Computed values

Calculations on a neutral Zn vacancy (site 3 of 3) in Cd3HgZn3S7 (R3m) (42-atom cell) with r2SCAN+D3(BJ)-ATM (remark: doubtful: the moment doesn't fit the electron count, so bands are partly filled on this k-mesh) yield a net spin moment of the cell of 1.785 μB and a largest spin moment on one atom of 0.305 μB.

With HSE, we obtain for a substitutional Ni impurity at the Al site (Ni_Al) in Ga3AlSb4 (Pm, monoclinic) (1/4 substitution) (remark: doubtful: the cell isn't fully relaxed) a computed widest gap near the Fermi level of 0.457 eV, a computed gap between filled and empty levels of 0.000 eV, a net spin moment of the cell of 1.75 μB and a largest spin moment on one atom of 1.344 μB.

Calculations on a (010) slab of PtPd5GeSi2 (Amm2, orthorhombic) (16.7 Å thick film) with v2-sregTM yield a density of states within about 0.2 eV of the Fermi level of 0.221 states/eV per atom.

With DD-RSH-CAM, we obtain for germanium diselenide (Fdd2, orthorhombic) a computed band gap of 2.84 eV. Experimentally, GeSe2 (amorphous) has an optical gap of 2.25 eV.

With r²SCAN, we obtain for a (100) slab of Ti4VGe3 (I4/mcm, tetragonal) (9.9 Å thick film) a mean distance to the nearest neighbour of 2.572 Å, a distance between the film's outermost nuclei of 9.159 Å and a shortest distance between two atoms of 2.502 Å.

With GGA-PBEsol, we obtain for a (001) film of Y2PtSi (about 7 Å thick (on the ordered crystal's own axes), with Sc for the outermost Y) a density of states within about 0.2 eV of the Fermi level of 0.519 states/eV per atom.

With HSE, we obtain for a (101) slab of Hf3Fe2In (P4/mmm, tetragonal) (11.7 Å thick film) (remark: doubtful: it includes the strain energy of another functional's geometry) a surface energy of 2.12 J/m².

With SevenNet-l3i5 (machine-learned potential), we obtain for a neutral vacant Se site (Va_Se) (next to 3 Hg and 1 Mg) in Mg2HgZn2Se5 (Cm, monoclinic) (30-atom supercell, elemental reference states) a formation energy of 1.64 eV.

Calculations on a (11-20) slab of VSnO2 (R-3m, rhombohedral) (4.6 Å thick film) with HSE03 yield a computed band gap of 0.00 eV.

Calculations on Ba3La4O9 (R3, rhombohedral) with SevenNet-l3i5 (machine-learned potential) yield a volume of 20.1 Å³ per atom.

With rVV10, we obtain for W2Te5Se (P1) a volume of 26.3 Å³ per atom.

With r²SCAN, we obtain for Mo substituting for Nb in LiNbO2 (R3m) (1 in 13) a lattice constant a of 2.888 Å, a lattice constant c of 15.93 Å, a mean distance from the doped site to its 6 nearest neighbours of 2.131 Å and a change in volume per atom of -0.368 %.

With r²SCAN, we obtain for Bi substituting for S (site 2 of 2) in Cd2SSe (Pmm2) (1 in 6) a net spin moment of the cell of 0.998 μB and a largest spin moment on one atom of 0.302 μB.

Calculations on a (11-20) slab of Hf4SbAs2P (P-6m2, hexagonal) (7.5 Å thick film) with GGA-PBEsol yield a density of states within about 0.2 eV of the Fermi level of 0.555 states/eV per atom.

With r²SCAN, we obtain for a neutral Sb vacancy in HfRh6Sb (P4/mmm) (32-atom cell) a mean outward shift of the defect site's first shell of neighbours of -0.060 Å and a largest shift of a host atom of 0.090 Å.

With LDA, we obtain for a substitutional O impurity at the N site (O_N) (site 3 of 3) in Ga2NAs (Pm, monoclinic) (1/6 substitution) a density of states within about 0.4 eV of the Fermi level of 0.147 states/eV per atom.

Calculations on BaCa2Mg2In2 (R-3m, rhombohedral) with HSE yield a computed band gap of 0.00 eV.

Calculations on Sc4TaP3N2 (Imm2, orthorhombic) with vdW-DF2 yield a formation energy of -1.28 eV per atom.

With HSE, we obtain for FrNa2P (Pmmn, orthorhombic) a computed widest gap near the Fermi level of 0.595 eV and a computed gap between filled and empty levels of 0.595 eV.

Calculations on Ba4ZrTaRu2O12 (R-3m, rhombohedral) with HSE yield a largest spin moment on one atom of 1.164 μB.

With PET-OMAD-S (machine-learned potential), we obtain for Ti2PdSi2 (P4/mbm, tetragonal) a formation energy of -0.88 eV per atom.

Calculations on a free-standing 2D crystal of HfTiVSe6 (Cm, monoclinic) (1-layer) with vdW-DF-cx (remark: doubtful: it includes the strain energy of another functional's geometry) yield a formation energy of -0.99 eV per atom.

Calculations on a neutral vacant C site (Va_C) (next to 3 Hf and 3 Sc) in Sc3HfC2S2 (P3m1, trigonal) (32-atom supercell) with r²SCAN yield a mean outward shift of the defect site's first shell of neighbours of 0.083 Å and a largest shift of a host atom of 0.095 Å.

Calculations on a (100) slab of Mn3Al2B2 (Cmmm, orthorhombic) (5.7 Å thick film) with GGA-PBEsol (remark: doubtful: the cells may differ in a second way, such as a distortion that only some of them made, so their differences needn't come from the stated change) yield a magnetic moment of 0.73 μB per atom.